DFT results

r2SCAN+rVV10 gives trigonal AgScSe2 (0001) grown on trigonal SrMg2As2 (0001), coincidence cell 2 an interfacial work of separation of 1.42 J/m2, a closest atomic contact across the interface of 2.61 Å and an interface dipole potential of -0.129 eV.
r2SCAN+rVV10 gives orthorhombic TiGe2 (010) grown on cubic PdCu3 (111) an interfacial work of separation of 2.85 J/m2, a closest atomic contact across the interface of 2.32 Å and a work function of TiGe2 minus that of PdCu3 of -0.285 eV.
r2SCAN+rVV10 gives P41212 MgAs4(100) on P-3m1 MgO2H2(0001) an interfacial work of separation of 0.507 J/m2, a closest atomic contact across the interface of 2.05 Å and an interface dipole potential of 3.07 eV.
r2SCAN+rVV10 predicts that orthorhombic Bi2GeO5 (110) grown on orthorhombic HfGeTe4 (010) has an interfacial work of separation of 0.281 J/m2, a closest atomic contact across the interface of 2.64 Å and an interface dipole potential of -0.666 eV.
r2SCAN+rVV10 gives cubic LaZn (111) grown on tetragonal CoPt (101) an interfacial work of separation of 3.20 J/m2, a closest atomic contact across the interface of 2.30 Å and a work function of LaZn minus that of CoPt of -2.60 eV.
r2SCAN+rVV10 predicts that cubic Pd (110) grown on cubic Gd2O3 (110) (remark: this method failed a lab check: work of separation) has an interfacial work of separation of 1.91 J/m2.
r2SCAN+rVV10 predicts that hexagonal Ti3SiC2 (0001) grown on cubic MgAg (111) has an interfacial work of separation of 2.96 J/m2, a closest atomic contact across the interface of 2.73 Å and a work function of Ti3SiC2 minus that of MgAg of 0.931 eV.
r2SCAN+rVV10 gives rhombohedral CaPdF6 (01-12) grown on cubic SiGe (110) an interfacial work of separation of 3.44 J/m2, a closest atomic contact across the interface of 1.59 Å and an interface dipole potential of 1.49 eV.
r2SCAN+rVV10 gives tetragonal Hf2Ge (112) grown on hexagonal Er (0001) an interfacial work of separation of 3.04 J/m2, a closest atomic contact across the interface of 2.82 Å and a work function of Hf2Ge minus that of Er of 0.316 eV.
r2SCAN+rVV10 gives P63/mmc Ti(10-10) on P63mc BeO(11-20) (remark: this method failed a lab check: work of separation) an interfacial work of separation of 1.46 J/m2.
r2SCAN+rVV10 gives I4/mmm K2MgH4(001) on C2/m Al2O3(100) an interfacial work of separation of 0.453 J/m2, a closest atomic contact across the interface of 1.87 Å and an interface dipole potential of -2.53 eV.
r2SCAN+rVV10 predicts that I41/a ZrGeO4(001) on Fm-3m BaSe(100) has an interfacial work of separation of 0.619 J/m2, a closest atomic contact across the interface of 2.79 Å and an interface dipole potential of 1.27 eV.
r2SCAN+rVV10 predicts that P63/mmc Ti2AlC(0001) on Pnma SnS(100) (remark: this method failed a lab check: work of separation) has an interfacial work of separation of 3.32 J/m2.
r2SCAN+rVV10 gives orthorhombic PbZrO3 (001) grown on monoclinic Ga4GeO8 (001) an interfacial work of separation of 2.14 J/m2, a closest atomic contact across the interface of 1.95 Å and an interface dipole potential of -2.65 eV.
r2SCAN+rVV10 predicts that tetragonal CuInS2 (110) grown on tetragonal SnO (001) has an interfacial work of separation of 0.475 J/m2, a closest atomic contact across the interface of 2.64 Å and an interface dipole potential of 1.04 eV.
r2SCAN+rVV10 predicts that orthorhombic CrB4 (100) grown on hexagonal SrAgP (10-12) (remark: this method failed a lab check: work of separation) has an interfacial work of separation of 3.03 J/m2.